crystal  case  theory  net Bader charge on Hf in the ground state [e]  Δq_Bader(Hf) relative to the pristine bulk [e]
baddeleyite-type HfO2  Hf-site Ir (Ir_Hf), charge -3, atom: Hf with 7 O at 2.06 to 2.32 Å and 1 Ir at 2.66 Å, 2.7 Å from the defect  r²SCAN  2.54  -0.11